DFT results

[PBEsol+DMFT] LaMn₂GeSi in I4mm, (100) slab, 4.0 Å film: max. long-lived d moment (PM state) = 3.275 μB, max. d-shell μ_inst = 3.479 μB
[PET-MAD-S 1.6 (machine-learned potential)] AgZn₇Ga₄ in P3̄m1, Vac_Zn⁰ defect (site 1 of 4), 48-atom cell, from the pure elements (remark: doubtful: it relaxed to a cell whose proportions differ from the given one's by over 8%): energy of formation = 0.0 eV
[r2SCAN meta-GGA] AgNi₂AsO₆ in R3, Zn_Ag defect, 1 in 4: computed gap between the highest occupied and lowest unoccupied levels = 0.000 eV
[HSE06 hybrid DFT] Nb₆WRh in I4/mmm, Vac_Nb⁰ defect (8-fold site), 32-atom cell: electronic density of states near the Fermi level (within about 0.4 eV) = 0.664 states/eV per atom
[DFT (PBEsol)] Ba3Pt7Ga2 in C2/m (remark: doubtful: it relaxed to a cell whose proportions differ from the given one's by over 8%): V/N = 20 Å³/atom
[DFT (PBEsol)] dimanganese boride in I4/mcm, (101) slab, 4.7 Å film (remark: doubtful): computed band gap = 0.0 eV [observed: bulk Mn2B (phase not stated): band gap 0 eV (a metal, no gap)]
[r2SCAN meta-GGA] Ba2SrCa in P4mm, (110) surface, 10.1 Å film: mean NN distance = 4.022 Å, film thickness measured between the outermost atomic centers = 7.185 Å, minimum interatomic distance = 3.905 Å
[r2SCAN+D4+SOC] MgLaCuZn in F4̄3m: V/N = 21 Å³/atom